Within r2SCAN meta-GGA, Na substituting for Hf in HfSiO4 (space group I41/amd) (1 in 6) is found to have a net spin magnetic moment per cell of 2.979 μ_B and a largest single-site spin moment (m_max) of 0.429 μ_B.
Cr on the Mg site in NaCl-type MgSe (on 1 of 16 sublattice sites) was studied in optPBE-vdW, where its net spin magnetic moment per cell equals 4.002 μ_B and its largest single-site spin moment (m_max) equals 3.616 μ_B.
Si on the As site in Ca₃AsP₂ (space group P6̄2m) (on 1 of 6 sublattice sites) was studied in DFT (PBEsol) (remark: doubtful), where its net spin magnetic moment per cell equals 0.489 μ_B and its largest single-site spin moment (m_max) equals 0.084 μ_B.
Within r²SCAN+rVV10, Mg₁₁MnB₄N₁₂ (space group Cm) (two solute atoms near each other) is found to have a net spin magnetic moment per cell of 8 μ_B and a largest single-site spin moment (m_max) of 3.881 μ_B.
F substituting for O (5-fold site) in Rb3FeO3 (space group C2/m) (1 in 12) was studied in r²SCAN+rVV10, where its net spin magnetic moment per cell equals 1 μ_B and its largest single-site spin moment (m_max) equals 3.669 μ_B.
Nb on the Bi site (site 1 of 3) in nevskite (BiSe) (on 1 of 18 sublattice sites) was studied in DFT-LDA (remark: doubtful: the moment doesn't fit the electron count, so bands are partly filled on this k-mesh), where its net spin magnetic moment per cell equals 2.105 μ_B and its largest single-site spin moment (m_max) equals 1.358 μ_B.
Within BEEF-vdW, Mn on the Cu site in CuSbTe (space group Pnma) (on 1 of 8 sublattice sites) (remark: doubtful: the moment doesn't fit the electron count, so bands are partly filled on this k-mesh) is found to have a net spin magnetic moment per cell of 4.41 μ_B and a largest single-site spin moment (m_max) of 4.000 μ_B.
Neutral Cu at an interstitial site in BaP₂O₄H₄ (space group Ccce) (44-atom supercell) was studied in DFT (PBEsol), where its net spin magnetic moment per cell equals 1 μ_B and its largest single-site spin moment (m_max) equals 0.664 μ_B.